* SrB5C2N2H3 [Cmc21, orthorhombic]: r2SCAN calculated smallest direct band-gap energy Eg,dir 1.99 eV, calculated band-gap energy (incl. SOC) 1.94 eV